According to HSE06, LiScO2 [I41/amd] (wavelength: 589) has a refractive index at 589 nm on HSE06's bands of 1.90 and a birefringence at 589 nm on HSE06's bands of 0.011.
At the HSE06 level, TiGeO4 [Cmmm] (wavelength: 589) shows a refractive index at 589 nm on HSE06's bands of 2.19 and a birefringence at 589 nm on HSE06's bands of 0.156.
According to HSE06, Sn2O3 [R-3] (wavelength: 589) has a refractive index at 589 nm on HSE06's bands of 1.97 and a birefringence at 589 nm on HSE06's bands of 0.045.